perovskite-type SrZrO3 in which barium replaces 6 of the strontium atoms in 8 formula units, one quasi-random supercell, stress: none, space group: P21/m, pseudocubic axes: a ≤ b ≤ c / PBEsol (remark: not checked against measurements) / unit-cell edge length a 4.145 Å / unit-cell dimension b 4.149 Å / unit cell parameter c 4.179 Å / unit-cell volume per formula unit (V/Z) 71.88 Å^3 / mean metal–anion–metal bridging angle between octahedra 166.6 deg / maximum deviation of the cell angles from 90° 0.1 deg